First-principles data

| Formula | Space group | Case | Functional | Remark | Resistivity at 300 K [μΩ cm] |
|---|---|---|---|---|---|
| Nb2WTaC4 | Cm | - | r²SCAN | - | 89.5 |
| orthorhombic TiVW2N2 | #44 | - | r²SCAN | - | 26.7 |
| trigonal HfTaGaC | #164 | - | r²SCAN | - | 35.3 |
| monoclinic V6C3N2 | #12 | - | GGA-PBEsol | - | 36.8 |
| tetragonal YMo2Si2C | #123 | - | GGA-PBEsol | - | 50.8 |
| tetragonal Ti2IrSi2 | #127 | - | r²SCAN | doubtful | 91.2 |
| hexagonal La2Ni2GeAs | #187 | - | r²SCAN | - | 47.6 |
| tetragonal Hf2GaAs3 | #115 | - | GGA-PBEsol | - | 27.6 |
| hexagonal NbNiGe | #186 | cell parameters taken from ZrNiGe | GGA-PBEsol | - | 119.2 |
| tetragonal BaMg2PtSi | #107 | - | GGA-PBEsol | - | 22.8 |
| tetragonal V2PtGa | #123 | - | r²SCAN | - | 28.2 |
| orthorhombic Ti4W3Al | #47 | - | r²SCAN | - | 43.2 |